When orthorhombic LaCrSe₃ in Pnma is calculated with DFT-r2SCAN (remark: doubtful: it includes the strain energy of another functional's geometry), the formation energy is -1.59 eV/atom.
When a gallium dopant on a tungsten site in tetragonal barium tungstate (1 in 8) is calculated with r2SCAN+rVV10, the total magnetization of the cell is 3 μ_B and the max. atomic spin moment ms is 0.633 μ_B.